DFT results

With r2SCAN, we obtain for Sc2CuO4 [I4/mmm, #139] a calculated E_gap of 0.0 eV.

Calculations on Ti2NbSiGe5 [C2, #5] (at 8 GPa) with MS-PBEl yield a calculated E_gap of 0.0 eV.